First-principles data

When a beryllium dopant on a gallium site in monoclinic Ga2O3 (charge state q = -1, on a Ga lattice site with tetrahedral coordination) is calculated with DFT-r2SCAN, the Be–O interatomic distance (2 closest O neighbours) is 1.65 Å, the stretching force constant between beryllium and each of its 2 nearest oxygen atoms is 4.3 eV/Å², the distance between Be and its 3rd closest O neighbor is 1.68 Å, the k_stretch(Be–O) for the 3rd nearest O is 3.0 eV/Å², the 4th shortest Be–O interatomic distance is 1.84 Å and the bond-stretching force constant k between Be and its 4th closest O atom is -1.5 eV/Å².